SiOCH model surface of methylated a-SiO₂ (2.8 Si-CH₃/nm², 1.4 OH/nm²), reaction [C2H3O2]* + Ru(C6H6)(chd) → [C2H3O2]Ru(C6H6)* + chd (Ru(C6H6)(chd) = (benzene)(1,3-cyclohexadiene)ruthenium) at a full inhibitor layer of acetic acid (bound by AcOH + OH* → C2H3O2* + H2O; 0.7 per nm²), surface cell area 1.45 nm², p = 10 Pa
functional: transition-state theory on optB88-vdW//r²SCAN+rVV10
remark: not checked against measurements; from a constrained structure, not a true saddle; one patch of a glass that a learned potential made; the products lie above the transition state; the slab may have a lower form; with estimated vibrations
log10 of the surface reaction rate constant relative to the adsorbed state, k in s⁻¹, T = 250 °C: -16.1

a-Si₃N₄ with 4.3 NH₂/nm² and 4.3 NH/nm², reaction N-H* + HfCp(NMe2)3 → N-Hf(C5H5)(NMe2)2* + HNMe2 (HfCp(NMe2)3 = (cyclopentadienyl)tris(dimethylamido)hafnium) at a full inhibitor layer of butylamine (bound by BuNH2 → C4H11N*; 1.7 per nm²), surface cell area 1.16 nm², p = 10 Pa
functional: transition-state theory on ωB97M-V//r²SCAN+rVV10
remark: not checked against measurements; an unconfirmed saddle; its edge-sharing tetrahedra may be unusually reactive; one patch of a glass that a learned potential made; the slab has a lower form; with estimated vibrations
log10 of the surface reaction rate constant relative to the adsorbed state, k in s⁻¹, T = 250 °C: -0.1